We ran RPBE on r2SCAN+rVV10 geometries on one Mo atom on defect-free freestanding single-layer 1T-HfS2 (remark: not checked against measurements) and found that its barrier to pass through the sheet from where it lands is 2.60 eV.

We ran HSE06 ΔSCF on r2SCAN+rVV10 geometries on a surface Si atom (bonded to 3 O, and to F of the adsorbate; 1.5 Å below the adsorbate-free surface's top heavy atom) beside reacted BF3 (split into BF2 (on O) and F (on Si)) on dried amorphous SiO2, with strained, exposed Si and 1.4 free OH per nm² (coverage 0.69 per nm²) (remark: its lab check passed, but had no case like this; one small patch, and a learned potential made the glass; the surface is metastable, as it has a lower form; other products may be lower) and found that its core-level Si 2p3/2 binding energy (from the vacuum level of the adsorbate-free surface, calibrated to one measured line) is 109.37 eV and its core-level Si 2p3/2 binding-energy shift (relative to the substrate's own line) is 0.52 eV.

When Si–N bond cleavage by HF together with H3O⁺ in the silicon nitride cluster model Si(OH)3-NHSiH3 in aqueous solution (3 additional explicit water molecules, 1 M preassociated etchant, associative pathway) is calculated with B3LYP-D4/C-PCM (remark: this method missed its lab check; ωB97M-V's Si-N barriers are far below those from measured etch rates), the Gibbs energy rise at 25 °C (between the two points that set ωB97M-V's barrier) is 30.6 kJ/mol.

When rocksalt-structured GaN with 8.33% of its cation sites taken by Ca and 8.33% by Ge (cell and ions relaxed to zero stress, single Ga40Ca4Ge4N48 SQS cell) is calculated with GGA-PBEsol (remark: not checked against measurements), the lattice constant a is 4.278 Å.

We ran RPBE on rescaled rev-vdW-DF2 geometries on subsurface C interstitial in Ta(110) (C: 1.6 at./nm², strongest-binding site ≤ 2.15 Å deep) (remark: the same calculation in rev-vdW-DF2 missed its lab check on pure metals) and found that its absorption energy (C taken from gaseous CH4 minus 2 H2, negative if exothermic) is 0.45 eV and its energy relative to C on the surface is 0.15 eV.

We ran r2SCAN on HSE06 geometries on the (Cl_i–S_Si) defect complex in diamond cubic silicon (charge 0, spin 1/2, about Cs symmetry, nucleus: Si with 4 Si at 2.35 to 2.36 Å, 3.4 Å from the atom with the most spin) (remark: the isotropic part lacks core polarization) and found that its isotropic ²⁹Si hyperfine coupling a is -31.4 MHz and its axial ²⁹Si hyperfine coupling b (A∥ = a + 2b) is 1.66 MHz.

We ran HSE06 on r2SCAN geometries on shear displacement of 1/3[-12-10] across the (10-10) slip plane in hexagonal gallium nitride in P63mc (narrowly spaced planes, interplanar spacing 0.92 Å) (remark: not checked against measurements) and found that its unstable stacking fault energy (also relaxed sideways) is 2765 mJ/m².

When the polar AbA BcB configuration of parallel bilayer MoSe2 (under +2% biaxial strain, stacking listed bottom to top, anions in uppercase) is calculated with r2SCAN+rVV10 (remark: not checked against measurements), the valence band maximum relative to the vacuum above (at Γ) is -5.283 eV, the share of the valence band maximum on layer 1 from the bottom is 46 %, the share of the valence band maximum on layer 2 from the bottom is 54 %, the conduction band minimum relative to the vacuum above (at K) is -4.355 eV, the share of the conduction band minimum on layer 1 from the bottom is 100 % and the share of the conduction band minimum on layer 2 from the bottom is 0.00 %.

When single Zn atom on freestanding pristine monolayer NbS2 in the 1H phase is calculated with r2SCAN+rVV10 on rev-vdW-DF2 geometries (remark: this method missed its lab check; noisy, as this method makes the sheet falsely magnetic), the binding energy (at its deepest site, against the free atom, positive if bound) is 1.24 eV and the energy relative to the free atom (at the transition state for passing through) is 2.06 eV.

We ran PBEsol ΔSCF on HSE06 geometries on a Si atom (bonded to 1 H at 1.47 Å and 3 O at 1.61 to 1.64 Å; 3.6 Å into the amorphous SiO2 from the interface) in a stack of SiO2 on (001)-oriented Si0.75Ge0.25 strained to match the silicon lattice (remark: atoms' shifts narrowly missed their lab check; one small model of the interface; the alloy is an ordered stand-in; the frozen core made Si's shifts 12% too large in test molecules; includes this model's interface dipole) and found that its core-level Si 2p binding-energy shift (relative to the mean line inside the Si0.75Ge0.25) is 3.39 eV, its initial-state part of the Si 2p shift (relative to the mean line inside the Si0.75Ge0.25) is 1.08 eV and its final-state (screening) part of the Si 2p shift (relative to the mean line inside the Si0.75Ge0.25) is 2.31 eV.

We ran ωB97X-V on the product complex of the gas-phase ligand exchange MoO2(acac)2 + AlH3 → MoH(O)2(acac) + AlH2(acac) (singlet; acac: acetylacetonate) and found that its Al-O distance (bond that the reaction forms) is 1.83 Å and its Al-O Mayer bond order (bond that the reaction forms) is 1.38.

We ran r²SCAN on the Al–vacancy pair moving on the Ga sublattice in zincblende gallium phosphide in F-43m (path: the lowest for long-range travel, charge -3) (remark: a rival form or path lies close; not checked against measurements) and found that its migration volume (positive if pressure raises the barrier) is 0.2 Å³, its slope of the migration barrier with tensile biaxial strain in the (001) plane (minimum over orientations) is -52 meV/%, its slope of the migration barrier with tensile biaxial strain in the (001) plane (maximum over orientations) is 98 meV/%, its slope of the migration barrier with tensile strain under uniaxial stress along [110] (minimum over orientations) is -28 meV/% and its slope of the migration barrier with tensile strain under uniaxial stress along [110] (maximum over orientations) is 64 meV/%.

When an O atom (neighbours Zn at 1.91 Å (which has 3 O), Zn at 1.96 Å (5 O), In at 2.08 Å (4 O); 2.77 Å from the defect) at an O vacancy (charge 0; the missing O was bonded to 1 In, 1 Ga and 2 Zn; nearest metals Ga at 1.7 Å, Zn at 1.7 Å, Zn at 1.9 Å, In at 2.8 Å and Ga at 3.5 Å) in amorphous In-Ga-Zn oxide (In:Ga:Zn = 1:3:6) (1 eV broadening, energy scale calibrated to ZnO's measured peak) is calculated with LAK with a full core hole on r2SCAN geometries (remark: such values missed their lab check; a learned potential made the glass), the onset of the O K-edge absorption (where the cross-section reaches 0.25 Mb) is 531.09 eV, the centroid of the O K-edge absorption (over 528 to 548 eV) is 538.38 eV, the peak energy of the O K-edge absorption (1st of 3 peaks) is 534.8 eV, the peak energy of the O K-edge absorption (2nd of 3 peaks) is 541.5 eV and the peak energy of the O K-edge absorption (3rd of 3 peaks) is 545.7 eV.

We ran LAK ΔSCF on r2SCAN geometries on an O atom (of a hydroxyl; neighbours In at 2.13 Å (which has 4 O), In at 2.25 Å (6 O), In at 2.40 Å (6 O); H at 0.978 Å; 0.98 Å from the defect) at an O vacancy holding two H (charge +2; as one H on metal and a hydroxyl; the missing O was bonded to 2 In and 2 Zn; nearest metals In at 1.9 Å, In at 2.1 Å, Zn at 2.4 Å, Zn at 3.1 Å and Ga at 3.6 Å) in low-density a-InGaZnO4 (ρ = 5.53 g/cm³) (remark: a learned potential made the glass; without the cell's charged background, about 0.2 eV higher per unit of positive charge) and found that its core-level O 1s binding-energy shift (relative to its element's mean in the defect-free film) is 1.88 eV.

When As substituting for Si at the (211) twin boundary in C11b MoSi2 (1 solute atom per 0.85 nm²) is calculated with GGA-PBEsol (remark: not checked against measurements), the Rice-Wang change in the work of separation per solute atom (negative if embrittling) (solute left where the cleavage finds it) is -0.30 eV.

We ran harmonic transition-state theory on rev-vdW-DF2 on the reaction CH2CH* + O* → CH2C* + OH* on the Ir(111) surface (remark: this method missed its lab check on barriers) and found that its log10 of the forward rate constant in s⁻¹ (200 °C, per site at unit coverages) is 1.5, its log10 of the forward rate constant in s⁻¹ (300 °C, per site at unit coverages) is 3.6, its log10 of the forward rate constant in s⁻¹ (400 °C, per site at unit coverages) is 5.1 and its log10 of the backward rate constant in s⁻¹ (300 °C, per site at unit coverages) is 1.7.

When the gas-phase dissociative electron attachment e⁻ + CrS3 → CrS2⁻ + S is calculated with PBE0-D3(BJ)//ωB97X-D3(BJ) (remark: not checked against measurements), the thermochemical threshold energy at 0 K is -0.30 eV.

When the gas-phase reaction In(NEtMe) → In + NEtMe is calculated with a collision-limit estimate on CCSD(T)//PBE0-D3(BJ) (remark: not checked against measurements; spin-orbit coupling is treated only roughly), the log10 of an upper bound on the high-pressure rate constant in s⁻¹ (200 °C) is -10.6, the log10 of an upper bound on the high-pressure rate constant in s⁻¹ (300 °C) is -5.9 and the log10 of an upper bound on the high-pressure rate constant in s⁻¹ (400 °C) is -2.6.

When an isolated 0.7 nm thick (10-10) slab of hexagonal ruthenium in P63/mmc (atomic layers: 6, termination: Ru on both faces, cut 0.78 Å above the adjacent layer, top-face adsorbate: ordered F, 8.7 at./nm²) is calculated with PBEsol on rescaled r2SCAN geometries (remark: not checked against measurements), the adsorption energy per F atom (against ½ F2, negative if bound, without zero-point energy) is -3.02 eV.

When CH3CCH3* on Si-terminated C54-TiSi2(111) is calculated with rev-vdW-DF2, the net Bader charge on the adsorbate is -1.03 e, the work function change on adsorption (one adsorbate per 1.36 nm²) is -0.11 eV and the highest harmonic wavenumber of the adsorbate is 2992 cm-1.

When Si_Hf in monoclinic hafnium oxide in P21/c (charge 0, C1 symmetry, local vibrational mode: the 2nd highest of 2, mainly a stretch of O-Si) is calculated with HSE06 at r2SCAN's lattice (remark: its lab check passed, but had no case like this; may lie within the host's longitudinal optical band), the harmonic wavenumber is 864 cm-1.

When the Na + Sb system (two neutral atoms in free space) (lowest-energy state found, zero impact parameter, as a function of c.m. collision energy) is calculated with scalar-relativistic ωB97M-V (remark: not checked against measurements), the distance of closest approach (at 1 eV) is 2.115 Å, the distance of closest approach (at 3 eV) is 1.929 Å, the distance of closest approach (at 10 eV) is 1.592 Å, the distance of closest approach (at 30 eV) is 1.280 Å, the distance of closest approach (at 100 eV) is 0.996 Å and the distance of closest approach (at 300 eV) is 0.756 Å.

When Li_Ge in α-germanium selenide is calculated with DD-RSH-CAM (remark: this method missed its lab check), the highest stable charge is 0.00 e and the lowest stable charge is -1 e.

When the Si + Sb system (two neutral atoms in free space) (energetically lowest electronic state obtained) is calculated with scalar-relativistic r2SCAN, the highest occupied orbital energy (0.25 Å apart) is -4.94 eV, the highest occupied orbital energy (0.3 Å apart) is -6.79 eV, the highest occupied orbital energy (0.35 Å apart) is -2.55 eV, the highest occupied orbital energy (0.45 Å apart) is -1.96 eV, the highest occupied orbital energy (0.5 Å apart) is -2.23 eV and the highest occupied orbital energy (0.6 Å apart) is -2.99 eV.

When cubic Rh3Ca4H12 in Im-3m (geometry optimized at the r²SCAN level) is calculated with r²SCAN, the ballistic conductance per area (across the (001) plane) is 0.326 ×10¹⁵ S/m², the ballistic conductance per area (across the (110) plane) is 0.401 ×10¹⁵ S/m² and the ballistic conductance per area (across the (111) plane) is 0.446 ×10¹⁵ S/m².

We ran r2SCAN+rVV10 on monoclinic (P21/c) HfO2 with Gd on 6.25% of the cation sites and compensating vacancies on 1.56% of the O sites (clamped to the polar phase's (001) plane at +1% biaxial strain, in its own lowest orientation, one quasi-random Hf30Gd2O63 cell) and found that its volume per cation site is 34.95 Å³ and its mean in-plane stress (positive if tensile) is 2.9 GPa.

We ran rev-vdW-DF2 with HSE06 band edges on C_O in rutile tin dioxide in P42/mnm (atoms exchanged with reservoirs of the pure elements) (remark: an unsure finite-size correction; not checked against measurements) and found that its formation energy with Fermi level in mid gap is 3.66 eV and its most stable charge with Fermi level in mid gap is 4 e.

We ran ωB97M-V without VV10//ωB97X-D3(BJ) on gaseous HfCl4(NHMe2) (name: tetrachloro(dimethylamine)hafnium) (remark: not checked against measurements) and found that its mean static electronic polarizability is 19.2 Å³.

We ran B2GP-PLYP-D3(BJ)//ωB97X-D3(BJ) on the gas-phase dissociative ionization e⁻ + Si(NMe2)2(OiPr) → Si(NMe2)2 + OiPr⁺ (rearranged) + 2 e⁻ (remark: not checked against measurements) and found that its thermochemical threshold energy at 0 K is 8.64 eV.

When the gas-phase reaction GeMe3(NHiPr) → GeMe3(NH2) + propene is calculated with transition-state theory on ωB97M-V//PBE0-D3(BJ) (remark: not checked against measurements), the log10 of the high-pressure rate constant in s⁻¹ (200 °C) is -16.7, the log10 of the high-pressure rate constant in s⁻¹ (300 °C) is -11.5 and the log10 of the high-pressure rate constant in s⁻¹ (400 °C) is -7.8.

When the reaction Rh(CH3CH(CH2)CH3)F3* → Rh(CH3CH(CH2)CH3)F2* + F* on Al/Rh-terminated RhAl(110) is calculated with harmonic transition-state theory on rev-vdW-DF2 (remark: this method missed its lab check on barriers), the log10 of the forward rate constant in s⁻¹ (200 °C) is 9.8, the log10 of the forward rate constant in s⁻¹ (300 °C) is 10.4, the log10 of the forward rate constant in s⁻¹ (400 °C) is 10.9 and the log10 of the backward rate constant in s⁻¹ (300 °C, per site at unit coverages) is 8.9.

When H on O's site in cubic SrTiO3 in Pm-3m is calculated with r2SCAN with HSE06 band edges (remark: a further charge may be stable; this method missed its lab check), the highest stable charge is 1 e and the lowest stable charge is 0.00 e.